Computed values

crystal, case, method, remark, result
gaseous TiEtCl3⁻, "doublet, anion of: trichloro(ethyl)titanium", ωB97X-D3(BJ), -, Hirshfeld charge on the Ti atom 0.29 e; Hirshfeld charge on the ethyl ligand -0.29 e; least positive Hirshfeld charge on one Cl atom -0.34 e; most positive Hirshfeld charge on one Cl atom -0.32 e; Hirshfeld spin population on the Ti atom 0.91; Hirshfeld spin population on the ethyl ligand 0.01
gaseous TiCl3(acac)⁻, "doublet, anion of: (acetylacetonato)trichlorotitanium", ωB97X-D3(BJ), -, Hirshfeld charge on the Ti atom 0.32 e; least positive Hirshfeld charge on one Cl atom -0.39 e; most positive Hirshfeld charge on one Cl atom -0.33 e; Hirshfeld charge on the acetylacetonato ligand -0.25 e; Hirshfeld spin population on the Ti atom 0.90; lowest Hirshfeld spin population on one Cl atom 0.00
gaseous Ti(OtBu), name: (tert-butoxo)titanium, ωB97X-D3(BJ), a ground state's spin is unsure, Hirshfeld charge on the Ti atom 0.15 e; Hirshfeld charge on the tert-butoxo ligand -0.15 e; Hirshfeld spin population on the Ti atom 1.01; Hirshfeld spin population on the tert-butoxo ligand -0.01
gaseous Ti(OMe)4(OH2)⁺, "doublet, cation of: aquatetramethoxotitanium", ωB97X-D3(BJ), -, Hirshfeld charge on the Ti atom 0.65 e; least positive Hirshfeld charge on one methoxo ligand -0.08 e; most positive Hirshfeld charge on one methoxo ligand 0.29 e; Hirshfeld charge on the aqua ligand 0.30 e; Hirshfeld spin population on the Ti atom -0.01; lowest Hirshfeld spin population on one methoxo ligand 0.01
gaseous TiBr4⁻, "doublet, anion of: titanium tetrabromide", ωB97X-D3(BJ), -, Hirshfeld charge on the Ti atom 0.19 e; Hirshfeld charge on each Br atom -0.30 e; Hirshfeld spin population on the Ti atom 0.90; Hirshfeld spin population on each Br atom 0.02
gaseous Ti(O)H2, name: dihydridooxotitanium, ωB97X-D3(BJ), -, Hirshfeld charge on the Ti atom 0.71 e; Hirshfeld charge on the O atom -0.38 e; Hirshfeld charge on each H atom -0.17 e
gaseous TiCl3(OCH2CF3)⁻, "doublet, anion of: trichloro(2,2,2-trifluoroethoxo)titanium", ωB97X-D3(BJ), -, "Hirshfeld charge on the Ti atom 0.34 e; least positive Hirshfeld charge on one Cl atom -0.34 e; most positive Hirshfeld charge on one Cl atom -0.32 e; Hirshfeld charge on the 2,2,2-trifluoroethoxo ligand -0.35 e; Hirshfeld spin population on the Ti atom 0.90; lowest Hirshfeld spin population on one Cl atom 0.02"
gaseous TiI2⁻, "quartet, anion of: titanium diiodide", ωB97X-D3(BJ), a ground state's spin is unsure, Hirshfeld charge on the Ti atom -0.11 e; Hirshfeld charge on each I atom -0.44 e; Hirshfeld spin population on the Ti atom 2.84; Hirshfeld spin population on each I atom 0.08
gaseous Ti(OiPr)4⁺, "doublet, cation of: tetraisopropoxotitanium (TTIP)", ωB97X-D3(BJ), -, Hirshfeld charge on the Ti atom 0.65 e; least positive Hirshfeld charge on one isopropoxo ligand -0.03 e; most positive Hirshfeld charge on one isopropoxo ligand 0.41 e; Hirshfeld spin population on the Ti atom 0.00; lowest Hirshfeld spin population on one isopropoxo ligand 0.00; highest Hirshfeld spin population on one isopropoxo ligand 0.96
gaseous TiBr2, name: titanium dibromide, ωB97X-D3(BJ), -, Hirshfeld charge on the Ti atom 0.46 e; Hirshfeld charge on each Br atom -0.23 e; Hirshfeld spin population on the Ti atom 1.97; Hirshfeld spin population on each Br atom 0.02
gaseous TiEtCl⁺, "doublet, cation of: chloro(ethyl)titanium", ωB97X-D3(BJ), -, Hirshfeld charge on the Ti atom 0.86 e; Hirshfeld charge on the ethyl ligand 0.22 e; Hirshfeld charge on the Cl atom -0.09 e; Hirshfeld spin population on the Ti atom 1.01; Hirshfeld spin population on the ethyl ligand -0.02; Hirshfeld spin population on the Cl atom 0.01
gaseous TiCl(NH3)⁻, "triplet, anion of: amminechlorotitanium", ωB97X-D3(BJ), -, Hirshfeld charge on the Ti atom -0.42 e; Hirshfeld charge on the Cl atom -0.44 e; Hirshfeld charge on the ammine ligand -0.14 e; Hirshfeld spin population on the Ti atom 2.21; Hirshfeld spin population on the Cl atom 0.04; Hirshfeld spin population on the ammine ligand -0.25
gaseous TiCp2Me⁻, "triplet, anion of: bis(cyclopentadienyl)(methyl)titanium", ωB97X-D3(BJ), -, Hirshfeld charge on the Ti atom 0.17 e; least positive Hirshfeld charge on one cyclopentadienyl ligand -0.39 e; most positive Hirshfeld charge on one cyclopentadienyl ligand -0.38 e; Hirshfeld charge on the methyl ligand -0.40 e; Hirshfeld spin population on the Ti atom 1.56; lowest Hirshfeld spin population on one cyclopentadienyl ligand 0.20
gaseous TiF4(NH3)⁺, "doublet, in loosely held pieces, cation of: amminetetrafluorotitanium", ωB97X-D3(BJ), -, Hirshfeld charge on the Ti atom 0.90 e; least positive Hirshfeld charge on one F atom -0.20 e; most positive Hirshfeld charge on one F atom -0.17 e; Hirshfeld spin population on the Ti atom 0.00; Hirshfeld spin population on each F atom 0.00
gaseous TiF4(NHMe2)⁺, "doublet, in loosely held pieces, cation of: (dimethylamine)tetrafluorotitanium", ωB97X-D3(BJ), -, Hirshfeld charge on the Ti atom 0.88 e; least positive Hirshfeld charge on one F atom -0.22 e; most positive Hirshfeld charge on one F atom -0.18 e; Hirshfeld spin population on the Ti atom 0.00; Hirshfeld spin population on each F atom 0.00
gaseous Ti(CH2SiMe3)Cl3⁻, "doublet, anion of: trichloro(trimethylsilylmethyl)titanium", ωB97X-D3(BJ), -, Hirshfeld charge on the Ti atom 0.30 e; Hirshfeld charge on the trimethylsilylmethyl ligand -0.37 e; least positive Hirshfeld charge on one Cl atom -0.33 e; most positive Hirshfeld charge on one Cl atom -0.30 e; Hirshfeld spin population on the Ti atom 0.90; Hirshfeld spin population on the trimethylsilylmethyl ligand 0.02